Computed values

formula  space group  case  theory  remark  total (electronic + ionic) dielectric constant  lab value
tetragonal Sr2GeO4  I4/mmm  ε_biax = +2% in the (001) plane, all other strains zero  r²SCAN  -  21  -
monoclinic K2NaInI4  P2/m  uniaxial strain ∥ [010]: -0.75%  r²SCAN  -  9  -
monoclinic SrCa5P3At3  Cm  pressurized to 6 GPa  PBEsol  -  12  -
monoclinic SnGe5N8  Pm  -  r²SCAN  -  11  -
rhombohedral Ra2AsI  R-3m  uniaxial strain ∥ [11-20]: -2%  PBEsol  doubtful  14  -
rhombohedral Sr3Ca3PbS8  R-3m  -  r²SCAN  doubtful  12  -
hexagonal Ba3B2Ti3O12  P-62m  ε_biax = +1.6% in the (0001) plane  PBEsol  -  151  -
monoclinic MgTiF6  C2/m  -  r²SCAN  -  6  -
B1 AlN  -  ε_biax = -1.2% in the (001) plane  r²SCAN  -  17  unstrained AlN (wurtzite, P63mc): static permittivity 9.14 (average)
orthorhombic BaYAgS2Te  Cmcm  -  r²SCAN  doubtful  16  -
hexagonal RbLuO2  P6_3/mmc  -  r2SCAN+D3(BJ)-ATM  -  13  -
tetragonal Rb2SeCl4I2  I4/mmm  -  r²SCAN  -  11  -
monoclinic ZnSc2SeS3  Cm  -  PBEsol  -  10  -
tetragonal Li2TlSbO4  I-42m  in the Li2TlAsO4 lattice  PBEsol  -  14  -
rhombohedral KAl2NbO6  R3  -  r²SCAN  -  13  -
orthorhombic PbGa2S2Se2  Cccm  -  PBEsol  -  26  -